[r²SCAN] orthorhombic Ca3GeH2 (Cmcm): E_form = -0.68 eV/atom
[r²SCAN+rVV10] tetragonal Ca2N2Pt (I4/mmm): E_form = -0.90 eV/atom
[r²SCAN] orthorhombic MnNi2 (Cmmm): E_form = -0.19 eV/atom
[r²SCAN+U] monoclinic Bi16MoNi7O48 (C2/m): E_form = -1.11 eV/atom
[HSE] tetragonal Mo2O6V (P4_2/mnm): E_form = -2.12 eV/atom
[r²SCAN+rVV10] LiCuCl4 (P21/c): E_form = -1.10 eV/atom
[r²SCAN] orthorhombic PbS4Tm2 (Pnma): E_form = -1.92 eV/atom
[r²SCAN+rVV10] tetragonal ordered ZnTe0.2S0.8 (I-4m2): E_form = -0.85 eV/atom
[r²SCAN] orthorhombic DyGa2Ni (Cmcm): E_form = -0.70 eV/atom
[r²SCAN+U] monoclinic MnNa2O3 (C2/m): E_form = -1.94 eV/atom
[r²SCAN+rVV10] NaCa2Cl5 (Cmcm): E_form = -2.59 eV/atom
[r²SCAN+rVV10] tetragonal CuFSrTe (P4/nmm): E_form = -2.14 eV/atom
[r²SCAN+rVV10] cubic Cl3La3Pd (I4_132): E_form = -1.84 eV/atom
[r²SCAN] tetragonal GeHf3O8 (I-42m): E_form = -3.30 eV/atom
[r²SCAN] tetragonal Pr4Sn15Sr (P4/mmm): E_form = -0.47 eV/atom
[r²SCAN+U] triclinic HgMn8O48Te8Y7 (P1): E_form = -2.15 eV/atom